First-principles data

DFT-PBE run on L12 Ag3Au (Pm-3m, cubic), (111) surface plane, 7.2 Å thin film finished: mean distance to the closest neighbouring atom = 2.921 Å, vertical distance between the film's topmost and bottommost nuclei = 4.791 Å, minimum distance between any two atoms = 2.913 Å
DFT-PBEsol run on Ru2CSi (P21), (100) surface, 13.2 Å film finished: mean distance to the closest neighbouring atom = 2.078 Å, vertical distance between the film's topmost and bottommost nuclei = 11.83 Å, minimum distance between any two atoms = 1.915 Å
DFT-PBEsol run on rhombohedral RhPt (R-3m, rhombohedral), (11-20) surface plane, 9.5 Å thin film finished: mean distance to the closest neighbouring atom = 2.645 Å, vertical distance between the film's topmost and bottommost nuclei = 8.030 Å, minimum distance between any two atoms = 2.609 Å
DFT-PBE run on tetragonal YB4 (P4/mbm, tetragonal), (100) surface plane, 10.6 Å thin film finished: mean distance to the closest neighbouring atom = 1.875 Å, vertical distance between the film's topmost and bottommost nuclei = 9.620 Å, minimum distance between any two atoms = 1.626 Å